* Σ7(123) copper bicrystal interface with carbon incorporated interstitially at site 2: r2SCAN (on a learned potential's structure, coarse mesh) segregation energy per defect -0.673 eV, boundary energy 0.537 J/m²
* S-doped Cu Σ13(320) boundary (dopant on the loose substitutional site): DFT-r2SCAN segregation energy per defect -0.92 eV, excess volume 1.10 Å, specific resistance 0.7347 fΩ m²
* Ru (11-24) grain boundary (structure 2) with S at interstitial site 1: PET-MAD (a learned potential) segregation energy per defect -1.55 eV, excess volume 0.575 Å